| Formula | Space group | System | Theory | Theoretical density [g/cc] | Mean distance to the closest neighbouring atom [angstrom] | a [angstrom] | Lattice parameter c [angstrom] |
|---|---|---|---|---|---|---|---|
| hexagonal W2S3Se | P-6m2 | P-6m2 ordering, 20% unlike pairs | PBE+D3(BJ) | 8.350 | 2.430 | 3.184 | 24.59 |